zincite (ZnO), sodium-lithium pair (Na(Zn)–Li(i)), charge 0, atom: Na with 4 O at 2.13 to 2.26 Å and 1 Li at 2.41 Å, part of the defect
functional: r²SCAN ΔSCF
remark: such values missed their lab check, which had only other elements
core-level Na 1s binding-energy shift (relative to Na on Zn's site at charge -1): 0.82 eV
initial-state part of the Na 1s shift (relative to Na on Zn's site at charge -1): 0.88 eV
final-state (screening) part of the Na 1s shift (relative to Na on Zn's site at charge -1): -0.06 eV